Simulation summary

compound  symmetry  theory  remark  mixing enthalpy with respect to I4/mcm CsPbBr₃ and I4/mcm CsGeBr₃ [meV/atom]
Cs₂PbGeBr₆  I4/m, No. 87  PET-OMAD-S (machine-learned potential)  doubtful: the cell and its end members may not have kept one structure  5.588